First-principles data

r²SCAN gives Pt3IrO8 [P6_3mc] a gap slope with pressure of -3.0 meV/GPa, a calculated gap slope with log volume of 0.42 eV, a calculated least direct gap slope with log volume of 0.53 eV, a log moment slope with log volume of -0.22 and a hydrostatic bulk modulus of 142 GPa.